(Y, Ta) co-doped monoclinic Hf₀.₅Zr₀.₅O₂ (P21/c) with 6.25% Y and 6.25% Ta on the cation sites, in-plane lattice fixed to the polar phase's (001) plane at -2% biaxial strain, most stable orientation of this phase, one Hf₁₄Zr₁₄Y₂Ta₂O₆₄ special quasirandom structure by r²SCAN+rVV10 → mean of the two in-plane normal stresses (positive in tension) -9.7 GPa
fluorinated anatase TiO₂(101) with 5.2 terminal and 5.2 bridging F per nm², etch step *TiF + *O + HF(g) + HF(g) → *TiF-F + *O-H + HF(g), where F is shared with Ti (HF splitting its H-F bond over TiF and O, with a second HF as the proton's relay), at a site with one Ti that starts bonded to O at 1.86, O at 1.93, O at 1.93, O at 1.96, O at 2.00 and F at 1.98 Å, 1.16 nm² cell by r²SCAN+rVV10 → zero-point vibrational energy (ZPVE) correction to the barrier height from the adsorbed state -0.08 eV, ΔZPE (separated reactants → TS) 0.06 eV, ΔZPE for co-adsorption of both molecules prior to reaction 0.14 eV, zero-point vibrational energy (ZPVE) correction to the reaction energy, with reactants and products at infinite separation 0.15 eV
amorphous 2:3:1 indium-gallium-zinc oxide, O atom (bonded to 1 In, 1 Ga and 1 Zn; 3.24 Å from the defect) at interstitial H (charge -1; as a hydroxyl; nearest metals Ga at 2.3 Å, Zn at 2.5 Å, Zn at 2.8 Å, Ga at 2.9 Å and In at 2.9 Å) by LAK on r²SCAN geometries (remark: such values missed their lab check; a learned potential made the glass; it may ionize in a larger cell; metals trap two of the electrons, and in HSE06 such forms are almost never as stable as charge +1) → ¹⁷O quadrupolar coupling constant C_Q 4.50 MHz
the reaction Ni(CH2CHCH2)(Cp)* + O* → Ni(Cp)* + CH2CHCH2O* on Ni(111) by r²SCAN+rVV10//rev-vdW-DF2 (remark: this method puts whole depositions too far uphill) → Δ_rE for separately adsorbed species -1.12 eV
the reaction OCHCH2CO* + O* → OCCH2CO* + OH* on Ir(100) by harmonic transition-state theory on r²SCAN+rVV10//rev-vdW-DF2 (remark: the same calculation in rev-vdW-DF2 missed its lab check on barriers) → log10(k_f/s⁻¹) at 200 °C, per site at unit coverages 7.5, log10(k_f/s⁻¹) at 300 °C, per site at unit coverages 8.4, log10(k_f/s⁻¹) at 400 °C, per site at unit coverages 9.0, log10(k_rev/s⁻¹) at 300 °C, per site at unit coverages 2.4
HfZrO₄ (P2₁), point defect Er_Hf, alloy with an ordered atomic arrangement by DD-RSH-CAM (remark: this method missed its lab check) → maximum stable charge state, q_max 1 e, lowest stable charge state q -1 e
the product complex of the gas-phase ligand exchange WBr5 + AlH(CH3)2 → WHBr4 + Al(CH3)2Br, doublet by ωB97X-D3(BJ) → relative entropy at 298 K and 1 bar (vs. separated reactants) -180.4 J/(mol K), Br–Al bond length (additional bond between the reactants) 2.45 Å, Mayer bond index of the additional Br–Al bond joining the two reactants 0.58, net charge of the first reactant fragment from Hirshfeld population analysis 0.03 e, integrated spin density on the atoms of reactant 1 1.00
Si dangling bond back-bonded to three Si atoms near the HfO₂/Si(001) interface, 0.7 Å into the Si from interface 2, the lower (001) face of Si against HfO2, total charge 0, reaction: among the atoms of Si-H + HCl, a step that breaks Si-H, O-H and Hf-Cl and forms Si-Cl, Hf-Cl, Hf-H and H-H by HISS (remark: one path at one site in one model; a more direct path may be much lower; not checked against measurements) → E_a (forward) 1.72 eV, E_a,rev 1.86 eV
a Si dangling bond (backed by two Si and one O) with added O near the interface of SiO2 on Si0.75Ge0.25(001) strained to Si, 0.8 Å into the Si0.75Ge0.25 from interface 2 by hybrid DFT (HSE06) (remark: one site in one model; one charge is only metastable; a lower structure may be missing; the passivant also bonds to other atoms; this method missed its lab check) → E_t − E_v (+1/0), Si₀.₇₅Ge₀.₂₅ -0.11 eV
a-GeS₂, one CO molecule, lowest-energy interstitial site of one cell, centre 3.04 Å from the nearest pristine host atom, shortest contact with the host O···S 3.13 Å by r²SCAN+rVV10 (remark: not checked against measurements; a learned potential made the glass) → incorporation energy E_inc (free-gas reference, negative means bound) -0.15 eV, ZPE correction to E_sol 0.03 eV
gas-phase conversion of InH(CH₃)₂ to InH₂(CH₃) via protonolysis by H₂ with release of CH₄ by r²SCAN-D4//ωB97X-D3(BJ) (remark: the same calculation in ωB97M-V missed its lab check on activation energies) → activation enthalpy at 298 K relative to the separated reactants on the singlet surface 122.9 kJ/mol
silanol-terminated SiO₂(101) in the α-cristobalite structure, α_OH = 4.9 OH/nm² (single silanols only), reaction O-AlEt2* + OH → O-AlEt(OH)* + Et (ligand's substitution by a radical; following O-H* + AlEt3 → O-AlEt2* + C2H6; the grafted Al is bonded to one O and one OH of the surface), 1.63 nm² supercell by ωB97M-V//r²SCAN+rVV10 with a CCSD(T) cluster correction (remark: not checked against measurements) → transition state energy with respect to the isolated reactants -2.46 eV, reverse activation energy from the adsorbed products 0.26 eV, overall barrier height, largest energy difference between any state and a later, higher one, counting desorption 0.32 eV
Mg/W co-substituted Pca2₁ HfO₂ (Mg on 3.12% of cation sites, W on 3.12% of cation sites), no applied stress, random alloy modelled by one Hf₃₀MgWO₆₄ SQS, single-domain, axis convention: 1 the longest axis, 3 parallel to P on the fluorite-referenced branch by DFT (r2SCAN) (remark: not checked against measurements) → C11 349 GPa, C22 402 GPa, C33 397 GPa, C23 127 GPa, C13 97 GPa, C12 131 GPa
gaseous Si(iPr)Cl3, name: trichloro(isopropyl)silane by binary-encounter-Bethe (BEB) theory on G0W0 levels//ωB97X-D3(BJ) (remark: not checked against measurements) → electron energy E_max at peak ionization cross section 70 eV
Ge, point defect Cr_Ge, at the measured lattice, charge -1, spin 3/2, about C3v symmetry, nucleus: Ge with 4 Ge at 2.45 to 2.46 Å, 6.17 Å from the atom with the most spin, mean of 6 alike by DD-PBE0 on HSE06 geometries (remark: may be spin-contaminated; sensitive to the k-mesh) → Voronoi atomic spin population ρ -0.013 electrons
extra nickel atom in a bond-switched, ordinary-density glassy SiO₂ model, charge state q = +2, electron chemical potential at midgap, average over the cells' most stable sites by DD-PBE0 on r²SCAN geometries (remark: not checked against measurements; the glass is a bond-switching model) → solution energy relative to a free Ni atom -1.50 eV